First-principles data

Calculations on Ru5Co2 (#166) with GGA-PBEsol yield a softest optical mode frequency at q = 0 (negative if unstable) of 71.39 cm⁻¹.
With r²SCAN, we obtain for MgYAuAg (#216) a softest optical mode frequency at q = 0 (negative if unstable) of 64.17 cm⁻¹.
Calculations on Nb2NiAl3 (#194) with PET-OMat-S (machine-learned potential) yield a softest optical mode frequency at q = 0 (negative if unstable) of 130.6 cm⁻¹.
With PET-OMat-S (machine-learned potential), we obtain for CrPd8 (#139) (remark: not the ground state) a softest optical mode frequency at q = 0 (negative if unstable) of 101.9 cm⁻¹.
With MACE-MPA-0 (machine-learned potential), we obtain for CaNbO3 (#161) a softest optical mode frequency at q = 0 (negative if unstable) of 144.3 cm⁻¹.
Calculations on PuAl4 (#74) with PET-OMat-S (machine-learned potential) (remark: not the ground state) yield a softest optical mode frequency at q = 0 (negative if unstable) of 81.69 cm⁻¹.
With SevenNet-l3i5 (machine-learned potential), we obtain for TiNbMoZn (P4mm) a softest optical mode frequency at q = 0 (negative if unstable) of 119.0 cm⁻¹.
Calculations on ordered GaP0.6As0.4 (#44) with GGA-PBEsol yield a softest optical mode frequency at q = 0 (negative if unstable) of 68.61 cm⁻¹.
With GGA-PBEsol, we obtain for CaIn2Ga2 (#139) a softest optical mode frequency at q = 0 (negative if unstable) of 21.86 cm⁻¹.
Calculations on Pb2HfRuO6 (#87) with GGA-PBEsol yield a softest optical mode frequency at q = 0 (negative if unstable) of -60.31 cm⁻¹.
Calculations on ordered AlP0.5As0.5 (#187) with PET-OMAD-S (machine-learned potential) yield a softest optical mode frequency at q = 0 (negative if unstable) of 177.5 cm⁻¹.
Calculations on PtCuAl3 (#156) with EAM (force field) (remark: doubtful: it relaxed to a cell whose proportions differ from the given one's by over 8%) yield a softest optical mode frequency at q = 0 (negative if unstable) of 61.62 cm⁻¹.
Calculations on TaNbWMo (P4mm) with MACE-MPA-0 (machine-learned potential) yield a softest optical mode frequency at q = 0 (negative if unstable) of 120.9 cm⁻¹.
With GGA-PBEsol, we obtain for CoPt2Ni3 (#156) a softest optical mode frequency at q = 0 (negative if unstable) of 50.99 cm⁻¹.
With PET-OMat-S (machine-learned potential), we obtain for InGa4Al (#12) a softest optical mode frequency at q = 0 (negative if unstable) of 51.36 cm⁻¹.
Calculations on Ag6Al (#139) with GGA-PBEsol yield a softest optical mode frequency at q = 0 (negative if unstable) of 53.35 cm⁻¹.